O interstitial at the asymmetric 77° (9 -5 -4 -3)/(-3 8 -5 -7) grain boundary in hcp Ru, MLIP stability rank 98/116 (rank 1 most stable), solute coverage 1.09 atoms/nm² | r²SCAN (remark: not checked against measurements; may depend on the cell's size) | segregation energy, E_seg = E(segregated) − E(most stable site in bulk Ru): -0.23 eV